Simulation summary

A two-dimensional crystal of SnSe2 was studied in DFT (LDA), where its calculated VBM–CBM gap equals 0.7 eV. Within DFT-PBE, monoclinic Ti2ZrGeO8 (P2) (+1.5% uniaxial strain along [010]) is found to have a distance from Zr to its farthest first-shell neighbor of 2.130 Å and a mean transverse strain ε_trans of -0.579 %.